Computed values

r2SCAN on HSE06 geometries gives Ti substituting for Mg adjacent to Ga substituting for Mg (Ti_Mg–Ga_Mg) in MgO (Fm-3m) (charge -1, spin 1, about C2v symmetry, nucleus: Mg with 6 O at 2.10 to 2.15 Å, 2.87 Å from the atom with the most spin, mean of 4 alike) a magnesium-25 quadrupole coupling constant eQV_zz/h of 3.07 MHz and a site spin magnetisation (Voronoi-cell integration) of 0.016 electrons.